HSE06 gives CaMg₅P₄ (calcium magnesium phosphide) [P3̄m1] an enthalpy of formation of -0.91 eV atom⁻¹. LDA gives 1T-Se₂V (remark: doubtful) a lowest optical phonon frequency at Γ (imaginary shown as negative) of 153.5 cm⁻¹. HSE12s predicts that intermetallic Hf₂PdAl₃ [R3̄m] has a computed band gap of 0.00 eV. TASK predicts that AsGaO₄ [I4̄] (using the AlAsO₄ cell parameters) has a computed smallest direct gap of 5.909 eV. PBEsol predicts that W2Ta [Cmcm] (on the lattice of W2Mo) has an electronic density of states near the Fermi level (within about 0.2 eV) of 0.379 states/eV per atom. rVV10+SOC gives MgThN₂ (magnesium thorium nitride) [Pmmn] a directional harmonic mean hole mass ⟨1/m_h*⟩⁻¹ of 1.296 m_e, an arithmetic mean of the Voigt and Reuss shear moduli of 52.94 GPa, a Young's modulus E in the Hill approximation of 135.0 GPa, a Poisson's ratio (Voigt–Reuss–Hill average) of 0.275, a longitudinal sound speed in the polycrystalline material of 4.834 km/s and an aggregate shear-wave velocity V_S of 2.694 km/s. SevenNet-l3i5 (machine-learned potential) gives AlAsB₂P₂ [I4̄m2] a single-crystal elastic constant C44 of 75.62 GPa, a Poisson's ratio (Voigt–Reuss–Hill average) of 0.302, a H_V (empirical estimate) of 9.442 GPa, a longitudinal sound speed in the polycrystalline material of 7.954 km/s, an aggregate shear-wave velocity V_S of 4.235 km/s and an elastic Debye temperature θ_D of 574.8 K. HSE06+D3(BJ) gives C₄N₆ [Cmce] (4 GPa) (remark: without LO-TO splitting) a maximum zone-center phonon frequency (no LO-TO splitting) of 2427 cm⁻¹.